Calculated properties

According to GGA-PBEsol, ordered Sn₀.₂Si₀.₈C [P3m1] has a lattice constant a of 3.175 Å and a lattice constant c of 13.06 Å.
At the GGA-PBE level, NaYZnN2 [I4mm] shows a lattice constant a of 3.530 Å, a lattice constant c of 12.44 Å, a density of 4.398 g/cm³, a mean distance to the nearest neighbour of 2.021 Å and a shortest distance between two atoms of 1.814 Å.